Computed values

crystal; system; functional; remark; log10 of the relative uptake rate on Ru(0001) versus HfO2 at 150 °C; log10 of the relative uptake rate on Ru(0001) versus HfO2 at 250 °C; log10 of the relative uptake rate on Ru(0001) versus HfO2 at 350 °C
bare Ru(0001) surface relative to amorphous HfO2 with 6.7 OH nm⁻²; initial uptake of trichloro(cyclopentadienyl)hafnium with no inhibitor, p_precursor = 10 Pa; transition-state theory on r2SCAN+rVV10 (no better than guessing on published processes); "this method missed its lab check on sticking probabilities; first steps on ideal surfaces, not a film's selectivity; one patch of a glass that a learned potential made; this approach missed its lab check on selectivity; uptake on HfO2 may be too high; uptake on Ru(0001) may be too high"; 0.0; 0.0; 0.0